DFT results

Compound & Symmetry & Case & Functional & Surface energy [J/m2] \\
\hline
ReAlSi & P4/nmm & (102) surface & r2SCAN & 2.6 \\